(110)-oriented Rh surface, 6.7-Å-thick slab by DFT-PBEsol → avg. NN distance r_NN 2.573 Å, distance between the top and bottom atomic planes of the slab 5.115 Å, separation of the closest pair of atoms 2.558 Å
S2Se3Sn3Te, two-dimensional (2D) nanosheet by DFT-HSE06 → calculated band gap 1.2 eV